Computed values

At the r2SCAN+rVV10 level, TeSe (100) [#1] shows a surface energy of 0.25 J/m².

According to r2SCAN, Y3Pd2Zn9 (100) [#71] has a surface energy of 1.32 J/m².